When the (061) face of Co<sub>3</sub>Al<sub>2</sub>B<sub>2</sub> [Cmmm] is calculated with r2SCAN+rVV10, the work function is 4.87 eV.
We ran r2SCAN on the (110) face of Sc<sub>5</sub>SbTe<sub>4</sub> [I4/m] and found that its surface energy is 0.54 J/m2.
When ordered MgSe<sub>0.5</sub>S<sub>0.5</sub> [R-3m] is calculated with HSE06, the calculated least direct gap is 3.72 eV, the calculated band gap with spin-orbit coupling is 2.75 eV, the density is 3.50 g/cm³ and the energy above competing phases is 21 meV/atom.
When the (102) face of Fe<sub>5</sub>Ni<sub>3</sub> [P4/mmm] is calculated with r2SCAN, the surface energy is 2.54 J/m2.
When InGa<sub>11</sub>Al<sub>4</sub>P<sub>16</sub> [I-42m] is calculated with r2SCANh, the net magnetic moment is 0.00 μB/atom.
When Rh<sub>5</sub>PbSb<sub>3</sub> [Cmcm] is calculated with r2SCAN, the formation energy is -0.29 eV/atom.
We ran r2SCAN+rVV10 on Mg2GeSe4 [Pnma] and found that its formation energy is -0.99 eV/atom.
When the (110) surface of Pd2B [Pnnm] is calculated with RPBE (remark: on (110), O next to B, H to Pd), the barrier to splitting gaseous H2O in RPBE is 0.81 eV, the barrier to splitting adsorbed H2O in RPBE is 1.07 eV, the transition-state energy for splitting H2O in RPBE is 0.814 eV and the energy of H2O's fragments side by side in RPBE is -0.56 eV.
We ran r2SCAN+rVV10 on LiAgI2 [I-42d] and found that its binding energy of a hydrogen-like donor is 158.4 meV, its orbital radius of a hydrogen-like donor is 8.6 Å and its static permittivity that screens a point charge is 5.5.
We ran r2SCAN on a neutral Rh vacancy in AcRh<sub>3</sub>Sn<sub>2</sub> [P6/mmm] and found that its change of the net moment by a vacancy is 0.00 μB.
When Na2Mo2O7 [P-1] is calculated with HSE06, the calculated band gap is 4.67 eV.
When SrRuSi2 [P21/m] is calculated with r2SCAN+rVV10 with the RPA's correction, the mean energy of a set of vacancies with the RPA's correction is 1.97 eV.
When Sc<sub>2</sub>Ti<sub>3</sub>Ge<sub>4</sub> [Pnma] is calculated with r2SCAN, the volume is 17.3 Å³/atom.
We ran r2SCAN0 on MgO [Fm-3m] and found that its formation energy is -3.02 eV/atom. Experiment gives it a formation enthalpy of -601.6 kJ/mol.
When the (011) surface of MnP-type PdGe [Pnma] is calculated with r2SCAN, the work function is 4.67 eV.
We ran PBEsol on TiGe [Pnma] and found that its calculated band gap is 0.00 eV.